formula; space group; system; theory; remark; result
Ti₂AlN; P6₃/mmc, No. 194; (10-10) surface plane, MAX-phase structure, 15.5 Å slab, relaxed in the 1×1 cell, a corrugated cut whose sides interlock by 0.86 Å, with Al outermost on both sides, for the N atom 1.43 Å below the outermost atom; DFT (r2SCAN); -; "out-of-plane displacement Δz from the bulk site (positive outward) 0.07 Å; lateral displacement relative to the bulk-terminated position 0.07 Å; QTAIM atomic charge -1.79 e; closest N-Ti contact 2.031 Å"
rock salt GaN with Be on 12.5% of the cation sites and Si on 12.5% of the cation sites; -; stress-free, one quasi-random Ga36Be6Si6N48 cell; HSE06 on r2SCAN+rVV10 geometries; this method missed its lab check; computed energy band gap (counting any defect levels) 2.57 eV
zinc-blende AlAs; F-43m; interstitial H, net spin 0 μB at charge +1 and 1 μB at charge 0; DFT (r2SCAN); "a lower electronic state was found; one charge is never the lowest (negative U); such values missed their lab check"; relaxation energy in charge state +1, from the equilibrium geometry of charge state 0 1.58 eV
F-43m GaP containing 7.7×10²⁰ cm⁻³ of Zn_Ga defects (3.12% of Ga sites); -; periodically repeated neutral dopants, lattice constants fixed at the undoped r2SCAN values, no SOC; TASK on r2SCAN geometries; not checked against measurements; "ΔE_VBM (doped minus undoped, host cores aligned) 0.103 eV; VBM spectral weight 97 %; fraction of the valence band edge state on zinc 2.3 %; shift of the conduction band minimum on doping, referenced to the host atomic cores 0.068 eV; unfolded weight at the conduction band edge Ec 99 %; proportion of the CBM wavefunction residing on Zn 0.7 %"
MoOCl₃ adsorbed on the Mo(110) surface precovered with 7.1 × 10^14 CH₃/cm²; -; simulation cell of 1.12 nm² in the surface plane; r2SCAN+rVV10//rev-vdW-DF2; "the same calculation in rev-vdW-DF2 missed its lab check on clean surfaces; the layer rearranges into a higher form than its reference, and a lower one may exist"; Ead (negative = bound) -3.15 eV
Hf₀.₅Zr₀.₅O₂:Sr,Nb (6.25 and 12.5 cat%, respectively) in the monoclinic P21/c phase; -; stress-free, Hf₁₃Zr₁₃Nb₄Sr₂O₆₄ SQS supercell, one configuration; DFT (LDA); not checked against measurements; energy relative to the polar orthorhombic Pca2_1 phase -54.1 meV per formula unit
cubic diamond (C); -; Rh_C, net spin moment: 1 μB for charge 0, 0 μB for charge -1; hybrid DFT (HSE06); "the spin is unsure; such values missed their lab check"; 0 K emission peak width (FWHM) for capture of a VBM hole by the -1 charge state 0.24 eV
Ag; Fm-3m; Te on Ag's site at the coherent twin boundary on (111); r2SCAN (VASP); -; "Q_Bader(Te), site nearest the fault plane -0.2 e; closest tellurium–silver contact at the position nearest the plane of the fault 2.976 Å; off-center displacement of Te at the site closest to the fault plane 0.00 Å; Q_Bader(Te), far from the fault -0.2 e; shortest nearest-neighbour distance d(Te–Ag) at a site remote from the fault 2.974 Å; off-center displacement of Te far from the fault 0.00 Å"
OsAl; Pm-3m, No. 221; Fe diffusion by exchange with a vacancy, Al-substitutional, in a pair with V_Al, rich limits at Δμi = 0 or zero vacancy formation energy, whichever is reached first, without other compounds; PBEsol on r2SCAN geometries; "the same calculation in r2SCAN missed its lab check; diffusion in real samples may be far faster"; "activation energy of diffusion with equilibrium vacancies, Os-rich 6.58 eV; activation energy of diffusion with equilibrium vacancies, Al-rich 7.29 eV"
HfO₂; Pca2₁, No. 29; N_O-Sr_Hf associate, charge 0, spin 1/2, on the O site with 3 Hf at a mean 2.10 Å, about C1 symmetry, nucleus: Hf with 7 O at 2.02 to 2.34 Å, 2.97 Å from the atom with the most spin; hybrid DFT (HSE06); "the electron may be partly the host's own; the isotropic part lacks core polarization"; "¹⁷⁷Hf HFC principal value Aii (lowest in magnitude) 9.07 MHz; ¹⁷⁷Hf HFC principal value Aii (second largest in magnitude) 9.32 MHz; principal component of A(¹⁷⁷Hf) with the largest absolute value 14.2 MHz"
α-quartz SiO₂(0001) with 9.7 × 10¹⁴ F atoms/cm²; -; "etch step (*O)SiF3 + CF4(g) → *OCF3 + SiF4(g) (CF4 breaking the last Si-O back bond; once the site has reacted with 1 HF), periodic slab with a lateral area of 1.44 nm²"; HSE06-D3(BJ)//r2SCAN+rVV10; r2SCAN+rVV10 missed its lab check on barriers; "activation barrier relative to the adsorbed reactants 4.66 eV; transition-state energy minus the sum of the isolated reactant energies 4.53 eV; energy barrier for the back reaction from the adsorbed product complex 4.51 eV; overall energy barrier (largest increase from any state to a subsequent one, including desorption) 4.66 eV"
TS of the protolysis Ta(CH₃)₃Cl₂(g) + HI(g) → Ta(CH₃)₃ClI(g) + HCl(g); -; along the singlet reaction coordinate; ωB97X-D3(BJ); -; "interatomic distance R(Ta-Cl) of the cleaving bond 2.56 Å; Mayer bond order of the scissile tantalum–chlorine bond 0.65; interatomic distance R(H-I) of the cleaving bond 1.80 Å; Mayer bond order of the scissile hydrogen–iodine bond 0.58; incipient Ta–I bond distance 2.99 Å; Mayer bond order of the forming Ta-I bond 0.52"